With WC, we obtain for Na₂TaNbO₆ (space group Fm3̄m, #225) (under 12 GPa) (remark: doubtful: it includes the strain energy of another functional's geometry) an enthalpy relative to the Pmm2 phase of 1.69 meV per atom.